Simulation summary

Al2 B3 N5 (R3m), neutral point defect V_Al (site 2 of 2), 40-atom cell, from the pure elements | LDA (remark: doubtful: it includes the strain energy of another functional's geometry) | E_f: 7.86 eV
cubic perovskite SrTaO3 (Pm-3m), neutral Sr-on-Ta antisite, 40-atom cell, from the pure elements | PBEsol | E_f: 1.98 eV
cubic BaSnO3 (Pm-3m), neutral Sn interstitial, 35-atom cell, from the pure elements | PBEsol (remark: doubtful) | E_f: 8.28 eV
Pb1 Se2 Sn1 (R-3m), neutral point defect Li_i, 28-atom cell, from the pure elements | vdW-DF-cx (remark: doubtful: it includes the strain energy of another functional's geometry) | E_f: -0.12 eV
SiC (Imm2), neutral C vacancy (site 2 of 3), 30-atom cell, Si-rich | PBE | E_f: 2.55 eV
As2 Se3, neutral point defect V_Se (site 1 of 2) in a sheet, 30-atom cell, As-rich | PBE (remark: doubtful: it includes the strain energy of another functional's geometry) | E_f: 0.36 eV
Mo3 Te3 Tl1 (P63/m), neutral point defect Te_Mo, 28-atom cell, from the pure elements | PET-OMat-S (machine-learned potential) | E_f: 2.40 eV
C1 Si5 (I-4m2), neutral point defect Cu_i, 30-atom cell, Si-rich | PET-MAD-S 1.6 (machine-learned potential) | E_f: 1.25 eV